rSCAN gives AlInGa4Te3S3 [Cm, monoclinic] (remark: doubtful: it includes the strain energy of another functional's geometry) an energy of mixing ΔE_mix (reference states: In2Ga4Te3S3 and Al2Ga4Te3S3, both in space group Cm) of -12.92 meV/atom.